First-principles data

When a neutral N vacancy in HfZrN2 (space group P-6m2) (36-atom cell, from the pure elements) is calculated with DFT (PBE) (remark: doubtful: it includes the strain energy of another functional's geometry), the E_form is 3.5 eV.

When SnSiO4 (space group No. 30) is calculated with DFT (PBEsol), the hole eff. mass (directional harmonic avg.) is 1.905 m0.